Computed values

Calculations on CaRh3Ge2 (P6/mmm) with r²SCAN yield a shear modulus of 81.4 GPa, a Young's modulus of 207 GPa, a Poisson ratio of 0.27, a density of 8.03 g/cm³, a hydrostatic bulk modulus of 148 GPa and a universal anisotropy index of 0.10. With r²SCAN, we obtain for Fe2RhPt (Cmmm) a net magnetic moment of 0.0 μB/atom. With r2SCAN+U+rVV10, we obtain for HgCrCl2 (C2/m) a net magnetic moment of 0.0 μB/atom. With HSE, we obtain for CaGeO3 (R-3) a theoretical band gap of 5.8 eV.